aqueous-phase F⁻ + SiH$_3$-SiH$_3$ step cleaving the Si-Si bond (cluster representation of silicon), without additional explicit water molecules, etchant 1 mol L⁻¹, associative route
functional: ωB97M-V/C-PCM//B3LYP-D4
remark: this method missed its lab check; with so few waters the separated reactants lie too high, so the etchant seems too reactive
relative Gibbs energy of the pre-reactive complex (25 °C, separated reactants as zero): 12.4 kJ mol⁻¹
first transition-state free energy referenced to the reactants at infinite separation (silicon–fluorine bond formation, 25 °C): 19.3 kJ mol⁻¹
ΔG of the adduct intermediate with respect to the separate reactants at 25 °C: -29.0 kJ mol⁻¹
relative Gibbs energy of the post-reaction complex (25 °C, separated reactants as zero): 6.9 kJ mol⁻¹